At the LAK on r2SCAN geometries level, a Ga atom (bonded to 4 O at 1.81 to 1.88 Å) in amorphous InGaZnO4 (defect-free, quenched sample 8) (remark: such values missed their lab check; a learned potential made the glass) shows a ⁷¹Ga quadrupole coupling constant (C_Q) of -14.3 MHz.
According to r2SCAN on r2SCAN+rVV10 geometries, intact adsorbed HfI4 on α-quartz SiO2(0001) with 9.7 geminal silanols per nm² (coverage 0.70 per nm²) has a change in vacuum level on adsorption (after minus before) of 0.43 eV.